Computed values

GGA-PBEsol run on MnHgTe2 (space group No. 166), noncollinear tetrahedral spin configuration finished: calculated bandgap = 0.00 eV
r²SCAN run on PtIn2GeO6 (space group No. 146), +3.6% axial strain in the [0001] direction finished: calculated bandgap = 0.00 eV